DFT results

Calculations on TaNb2Si3C6 (P3m1) with DFT (PBEsol) yield an incompressibility of 205 GPa.
Calculations on LaYRu2Ge2Si4 (Amm2) with PET-OMat-S (machine-learned potential) yield a Voigt–Reuss–Hill shear modulus of 46.44 GPa, an E_VRH of 121.7 GPa, a highest zone-center phonon frequency of the computed cell of 422.1 1/cm, an enthalpy of mixing ΔH_mix from the I4mm end members LaRuGeSi2 and YRuGeSi2 of 5.429 meV/atom, a VRH Poisson's ratio of 0.311 and a polycrystalline longitudinal sound velocity of 5.224 km s⁻¹.
With r2SCAN meta-GGA, we obtain for O6SeSnSr (#149) a mass density of 5.137 g/cc, a mean nearest-neighbor separation of 1.921 Å, an a-axis length of 5.155 Å, a c-axis length of 5.355 Å and a mean distance d_avg of the 6 nearest atoms from the Se site of 1.813 Å.
With G0W0+BSE, we obtain for wurtzite-derived beryllium silicon nitride a refractive index at 589 nm including excitonic effects of 2.116.
With DFT-LDA, we obtain for Ba2S2Se2Si (#11) (remark: doubtful: it includes the strain energy of another functional's geometry) a formation energy per atom of -1.62 eV/atom.
With r2SCAN meta-GGA, we obtain for NiPdSn4 (#123) (keeping the PdAuSn4 lattice) a mean nearest-neighbor separation of 2.840 Å and a mean distance d_avg of the 8 nearest atoms from the Ni site of 2.830 Å.
With SCAN, we obtain for CuInNi2 (#123) a mean atomic volume of 12.7 Å^3/atom.
Calculations on C2N4Nb3V3 (#156) with HSE06 hybrid DFT yield a density of states N(E) averaged over approximately EF ± 0.4 eV of 0.360 states/eV per atom.
Calculations on CNb2Sb (#166) with MS1 yield a mean atomic volume of 15.9 Å^3/atom.
With DFT (PBEsol), we obtain for Ag3As2FrRb2 (#166) (keeping the FrRb2Ag3P2 lattice) (remark: doubtful) a static k value of 12.2.
With PET-OMat-S (machine-learned potential), we obtain for anatase (titania) (+1.6% biaxial strain parallel to (001)) a strain energy per atom of 5.311 meV/atom and a direction-averaged in-plane stress σip (positive for tension) of 4.399 GPa.
Calculations on CdCu2SSeSnTe2 (#8) with SCAN (remark: doubtful: it includes the strain energy of another functional's geometry) yield a formation energy per atom of -0.31 eV/atom.
Calculations on Ge6SiC (P3m1) (-1.5% biaxial strain in the (0001) plane) with GFN1-xTB (tight binding) (remark: without LO-TO splitting) yield a maximum zone-center phonon frequency (no LO-TO splitting) of 517 1/cm.
Calculations on Al3Ba2InSe4Te4 (#6) with DFT (PBEsol) yield an electron band mass of 0.42 m_0.
Calculations on AcCuO6Te (#149) (under +3.6% shear between [11-20] and [0001]) with r2SCAN meta-GGA yield a highest spin moment of any atom of 1.030 Bohr magnetons, a strain energy per atom of 3.423 meV/atom and a shearing stress of 2.227 GPa.
Calculations on Ca2CsKP2 (#99) with SCAN (remark: doubtful: it includes the strain energy of another functional's geometry) yield a formation energy per atom of -0.95 eV/atom.